Simulation summary

| Formula | Space group | Case | Method | Remark | Result | measured |
|---|---|---|---|---|---|---|
| SbVC2 | - | nanosheet | optB88-vdW | doubtful | electron affinity 5.33 eV | - |
| hexagonal TiO2 | P6222, no. 180 | - | GGA-PBEsol | - | electron effective mass m* 1.15 m₀ | TiO2 (anatase, I41/amd): electron mass = 1 m_e (approximate) |